Calculated properties

At the PET-OMAD-S (machine-learned potential) level, AgMg5 (R32, no. 155) shows a formation energy of -0.06 eV/atom. According to SevenNet-0 (machine-learned potential), InNbScC (P6_3mc, no. 186) has a formation energy of -0.60 eV/atom. At the WC level, AlScP2 (P3m1, no. 156) shows a formation energy of -0.71 eV/atom. At the PET-OMAD-S (machine-learned potential) level, MoPtS4 (P-6m2, no. 187) (remark: doubtful: it includes the strain energy of another functional's geometry) shows a formation energy of -0.38 eV/atom. According to r2SCAN, PbSiSe3 (R3m, no. 160) (remark: doubtful: it includes the strain energy of another functional's geometry) has a formation energy of -0.31 eV/atom. According to PBEsol, AlCoAgTi (Pmmm, no. 47) has a formation energy of -0.15 eV/atom. At the PBEsol level, PtMoSi (I4mm, no. 107) shows a formation energy of -0.29 eV/atom. According to r2SCAN, CsB2C6 (Amm2, no. 38) (remark: doubtful: it includes the strain energy of another functional's geometry) has a formation energy of -0.10 eV/atom. At the PBEsol level, NiCo4Si10 (R-3m, no. 166) shows a formation energy of -0.58 eV/atom. According to SevenNet-0+D3(BJ) (machine-learned potential), Sc2GeSiO7 (C2/m) (C2/m order with 0% unlike pairs) has a formation energy of -2.95 eV/atom. At the PET-OMat-S (machine-learned potential) level, Cu3Ir (C2/m, no. 12) shows a formation energy of 0.08 eV/atom. At the PBEsol level, Cu2Ni2Rh (I4/mmm, no. 139) shows a formation energy of 0.09 eV/atom. According to SevenNet-0+D3(BJ) (machine-learned potential), Al2GeSiO7 (Cm, no. 8) has a formation energy of -2.64 eV/atom. At the PBE level, α-quartz silica (remark: doubtful: it includes the strain energy of another functional's geometry) shows a formation energy of -2.67 eV/atom. Measurements on it find a formation enthalpy of -910 kJ/mol (α quartz, 298 K). According to PW91, BaCaHfTiO6 (I-4) (remark: doubtful: it includes the strain energy of another functional's geometry) has a formation energy of -3.35 eV/atom. At the PBEsol level, Zn2CdO3 (Cm, no. 8) shows a formation energy of -1.31 eV/atom. According to revPBE, PbGaCr6 (Pm-3, no. 200) (remark: doubtful: it includes the strain energy of another functional's geometry) has a formation energy of 0.32 eV/atom. According to LDA, WGa3In3O12 (R3, no. 146) has a formation energy of -2.12 eV/atom. According to LDA, ordered GaTe0.25Se0.5S0.25 (P3m1, no. 156) (remark: doubtful: it includes the strain energy of another functional's geometry) has a formation energy of -0.48 eV/atom. At the r2SCAN level, Au3PtTh2 (P-6m2, no. 187) shows a formation energy of -0.87 eV/atom. According to SevenNet-l3i5 (machine-learned potential), Ge3Sb4 (P31c, no. 159) has a formation energy of 0.18 eV/atom. At the PBEsol level, magnesium orthogermanate (P-3m1, no. 164) (remark: doubtful: it includes the strain energy of another functional's geometry) shows a formation energy of -2.33 eV/atom. According to PBE, TaHg3 (Pm-3m) has a formation energy of 0.44 eV/atom. According to PBEsol, yttrium scandate (R3c, no. 161) has a formation energy of -3.65 eV/atom.